Formula	Symmetry	Case	Theory	Result
CaPb15Te16	Im-3m	-	HSEsol	cell volume per atom 33 Å³/atom
Sr2F5	R-3m	-	r2SCAN+rVV10	ΔE_f -3.6 eV atom⁻¹
stannite Cu2ZnGeSe4	I-42m	-	r2SCAN+rVV10	shear modulus 30 GPa; E-modulus 79 GPa
Ag2CuSnS4	I-42m	(213) surface	r2SCAN+rVV10	surface energy σ 0.6 J/m^2